DFT results

Task: estimate the BLYP result for chalcopyrite CuAlTe2.
Answer: a-axis length 6.220 Å and length of lattice vector c 12.329 Å
In experiments on it, a = 5.976, c = 11.8 Å (chalcopyrite, 298 K).